DFT results

As2O5 (space group C2/c) by diffusion Monte Carlo on cohesion (with LDA's fixed nodes) => E_coh (DMC) 4.04 eV/atom; vs expt.: As2O5 (P212121): cohesive energy = 4.32 eV per atom
AlLi5S4 (space group Pnma) by diffusion Monte Carlo on cohesion (with LDA's fixed nodes) => E_coh (DMC) 3.83 eV/atom